Calculated properties

According to transition-state theory on HSE06-D3(BJ)//r2SCAN+rVV10, the reaction [C6H5O]* + MoCl5 → Cl* + [C6H5O]MoCl4 at a full inhibitor layer of phenol (bound by phenol → C6H5O* + H*; 1.7 per nm²) on amorphous Si3N4 with 4.3 NH2 and 4.3 NH per nm² (1.16 nm² cell, gas at 10 Pa) (remark: not checked against measurements; from a constrained structure, not a true saddle; its edge-sharing tetrahedra may be unusually reactive; its electronic state is in doubt; one patch of a glass that a learned potential made; the slab has a lower form; with estimated vibrations) has a log10 of the rate constant of the reaction from the adsorbed state in s⁻¹ (400 °C) of -3.5.